formula  symmetry  system  theory  result
IrNi4Ag intermetallic  P3m1, #156  -  HSE06  net magnetic moment 0.7 μB/atom
Ge2SSe  Pmn21  +1.6% biaxial strain in the (010) plane, other dimensions held  MS2  hole mass (harmonic mean over directions) 2.299 m_e
Rh3Cd2In intermetallic  P4/mmm, #123  -  PBEsol  volume 16 Å³/atom
In2Al4P5Sb  P3m1, #156  -  PBEsol  volume 23 Å³/atom